With hybrid DFT (HSE06), we obtain for Co₅CuPt₂ (#65) (remark: doubtful: it relaxed to a cell whose proportions differ from the given one's by over 8%) an average volume per atom of 13.3 Å3/atom. With PBEsol+D3(BJ), we obtain for Ag substituting for Mg in Mg2Al3B10 (P6/mmm) (12.5% Ag) (remark: doubtful: differences from other cells or methods may come from unequal k-meshes, smearings or other settings) a DOS within ~0.4 eV of E_F of 0.122 states/eV per atom. Calculations on the Cu_{Sn}× defect (next to 3 Au and 3 In) in AuCuIn₂Sn₄ (#156) (32-atom cell) with hybrid DFT (HSE06) yield a DOS within ~0.4 eV of E_F of 0.402 states/eV per atom. With DFT (LDA), we obtain for a film, in (001) orientation, of CaSn₂Te₃ (about 13 Å thick ({110} on the underlying cubic axes)) an ionization potential (IP) of 4.96 eV. Calculations on a neutral Ru vacancy (site 2 of 4) in Ru2Co3Ni (Pm) (36-atom cell) with DFT (r2SCAN) yield an average outward breathing displacement of the defect's nearest neighbours of -0.038 Å and a largest displacement magnitude among host-lattice atoms of 0.073 Å. Calculations on IrNi₂Sc₄Zn (#166) with WC yield a DOS within ~0.4 eV of E_F of 0.668 states/eV per atom. Calculations on Ba substituting for Sr in SrPd2Ge2 (I4/mmm) (1 in 5) with DFT (r2SCAN) yield a DOS within ~0.4 eV of E_F of 0.524 states/eV per atom. With hybrid DFT (HSE06), we obtain for the Znᵢ× defect in Ga₃Sr₃Zn₈ (#2) (28-atom cell, from the pure elements) (remark: doubtful: it includes the strain energy of another functional's geometry) an E_form of 0.30 eV. Calculations on the (100) surface of AlSiP3 (Pnma) (11.7 Å film) with MS0 (remark: doubtful: it includes the strain energy of another functional's geometry) yield an E_surf of 0.93 J/m². Calculations on the Co_{Ni} defect (next to 4 Mo and 8 Pt) in MoNi₃Pt₄ (#12) (1 in 12) with r2SCAN+rVV10 (remark: doubtful: it includes the strain energy of another functional's geometry) yield an energy of substitution of -0.07 eV. With r2SCAN+SOC, we obtain for the Zn_{Si} defect (next to 5 Ir and 4 Ta) in IrSiTa (#11) (1 in 12) a DOS within ~0.4 eV of E_F of 0.388 states/eV per atom. With DFT-PBEsol, we obtain for RuSiTa(010) surface (#11) (7.4 Å film) a DOS within ~0.2 eV of E_F of 0.768 states/eV per atom.